We ran HSE06 on KSeO2Cl in P2_1/m, no. 11 (remark: without LO-TO splitting) and found that its maximum zone-center phonon frequency (no LO-TO splitting) is 940 cm^-1.

When RbSnP in R3m, no. 160 is calculated with r2SCAN, the reciprocal of the direction-averaged inverse hole effective mass is 0.403 m_e.

When Cr8N in Fm-3m, no. 225 is calculated with PBEsol, the volume per atom is 10.8 Å^3/atom.

We ran HSE06 on TaNbGe in Fmmm, no. 69 and found that its lowest optical phonon frequency at Γ (imaginary shown as negative) is 38.31 cm^-1.

We ran vdW-DF-cx on SrTiO3 in R-3, no. 148 ((10-10)-plane biaxial strain: +3%, cell clamped out of plane) and found that its strain energy is 19.15 meV/atom and its average in-plane normal stress (+ tensile, − compressive) is 7.278 GPa.

When BeCN2 in I-42d, no. 122 is calculated with PET-OMat-S (machine-learned potential), the direction-averaged lattice contribution to the thermal conductivity at 300 K is 20.09 W/(m·K), the basal-plane (⊥ c) lattice thermal conductivity at T = 300 K is 16.71 W/(m·K), the lattice contribution to the c-axis thermal conductivity at 300 K is 26.84 W/(m·K) and the Tr(κ_L)/3 at 300 K with zero isotopic mass variance is 20.12 W/(m·K).

We ran PET-MAD-S 1.6 (machine-learned potential) on TlHCl in I4/mmm, no. 139 (remark: without LO-TO splitting) and found that its maximum zone-center phonon frequency (no LO-TO splitting) is 4371 cm^-1.

When CoPdP in P4/nmm, no. 129 is calculated with r2SCAN, the volume per atom is 12.4 Å^3/atom.